Calculated properties

At the r2SCAN meta-GGA level, the (211) surface of WMo3 (Fm-3m) shows a surface energy γ of 3.27 J m⁻².

At the r2SCAN+rVV10 level, YMg2Pt (Cmcm) shows a calculated band gap Eg of 0.00 eV.

According to r2SCANh, rhombohedral Ni3AlO6 (R3) has a calculated minimum direct energy gap of 1.20 eV, a density of 5.62 g/cm3 and an energy above the lowest-energy combination of other phases of 78 meV/atom.

According to r2SCANh, trigonal La7CrTi8Sb8O48 (P312) has a calculated band gap Eg of 3.66 eV.